Calculated properties

Crystal	Space group	System	Functional	Result
CuGeSiO5	P21/m	-	r2SCAN+U+rVV10	E_exf per unit area 31.8 meV/Å²; E_exf (no vdW term) 15.2 meV/Å²
NiCu6Sn2	P3m1	-	r²SCAN	calculated density 9.28 g/cm^3; cohesive energy Ec 3.81 eV/atom; DOS at the Fermi level 0.26 per eV per atom
Ba2Sc8Ir5Cu3	P4/nmm	(001) slab	r²SCAN	surface energy 0.2 J/m^2
Ti4TaC5	I4/m	(310) slab	r²SCAN	surface energy 1.7 J/m^2
Ag3NbS4	P-43m	-	r2SCAN+rVV10	magnetization M 0.0 μB/atom
Fe14BeZn	P4/mmm	-	r²SCAN	calculated electronic band gap 0.0 eV
Na2Ni2Mo3O12	Pna21	-	r2SCAN+U	calculated minimum direct band gap 3.44 eV
MoTeO6	Pc	-	r2SCAN+U	magnetization M 0.0 μB/atom
ScCuSn	F-43m	elements: metals	r²SCAN	minimum anti-site pair energy 3.42 eV
Ti2CoAl3	P4/mmm	-	r²SCAN	shear modulus 88 GPa; Young's modulus E 217 GPa
Ti6Ta2Co17Al7	Fm-3m	-	r²SCAN	volume 12 Å³/atom
NaSnP	R3m	-	the RPA on parting layers (on PBEsol's orbitals, with r2SCAN+rVV10's spacing and relaxation)	RPA exfoliation energy 63.8 meV/Å²
Ba2Cu2HfTe5	C2/m	-	r²SCAN	magnetization M 0.0 μB/atom
SrBe3O4	P-62c	neutral Be vacancy	r²SCAN	vacancy-induced Δμ_tot 2 Bohr magnetons
Lu15IrO24	C2	-	HSE06	calculated minimum direct band gap 3.38 eV; calculated fundamental gap including spin–orbit effects 3.15 eV
Rb6BaBi4Hf4O18	P2/m	-	r²SCAN	surface energy weighted by Wulff facet area fractions 0.30 J/m^2; area fraction of the dominant facet family in the Wulff shape 75 %; flatness of the Wulff polyhedron 6.28; elongation of the equilibrium morphology 1; formation energy of a 5 nm nanoparticle -2.330 eV/atom